{"formula": "AgNbO5Ti", "sg": "No. 12", "xc": "DFT (r2SCAN)", "heat of formation [eV atom⁻¹]": -2.54}
{"formula": "ZrFe4P2", "sg": "P42/mnm", "xc": "DFT (r2SCAN)", "heat of formation [eV atom⁻¹]": -0.62}
{"formula": "FePdSb4", "sg": "No. 14", "xc": "r2SCAN+rVV10", "heat of formation [eV atom⁻¹]": -0.09}
{"formula": "N4SiZr2", "sg": "No. 64", "xc": "DFT (r2SCAN)", "heat of formation [eV atom⁻¹]": -1.63}
{"formula": "As5F12In3", "sg": "No. 186", "xc": "r2SCAN+rVV10", "heat of formation [eV atom⁻¹]": -2.01}
{"formula": "NbO6SrW", "sg": "No. 14", "xc": "DFT (r2SCAN)", "heat of formation [eV atom⁻¹]": -2.84}
{"formula": "CuFeKrNiS4", "sg": "No. 12", "xc": "r2SCAN+rVV10", "heat of formation [eV atom⁻¹]": -0.36}
{"formula": "F11K3Li2Ti2", "sg": "No. 71", "xc": "r2SCAN+U", "heat of formation [eV atom⁻¹]": -3.39}
{"formula": "Li8Mn3Hf4O15", "sg": "Cm", "xc": "r2SCAN+U", "heat of formation [eV atom⁻¹]": -2.81}
{"formula": "CFe2SiTb", "sg": "No. 63", "xc": "DFT (r2SCAN)", "heat of formation [eV atom⁻¹]": -0.45}
{"formula": "Ba3P4Sb2", "sg": "No. 14", "xc": "DFT (r2SCAN)", "heat of formation [eV atom⁻¹]": -0.90}
{"formula": "CsH4LiMg", "sg": "No. 160", "xc": "DFT (r2SCAN)", "heat of formation [eV atom⁻¹]": -0.34}
{"formula": "AgBF5", "sg": "No. 85", "xc": "DFT (r2SCAN)", "heat of formation [eV atom⁻¹]": -2.32}
{"formula": "As4BaPdTi2", "sg": "No. 59", "xc": "DFT (r2SCAN)", "heat of formation [eV atom⁻¹]": -0.89}
{"formula": "Fe2O6U", "sg": "No. 162", "xc": "DFT (r2SCAN)", "heat of formation [eV atom⁻¹]": -2.33}
{"formula": "CuZrNbO5", "sg": "P21/c", "case": "no spin", "xc": "r2SCAN+rVV10", "heat of formation [eV atom⁻¹]": -2.75}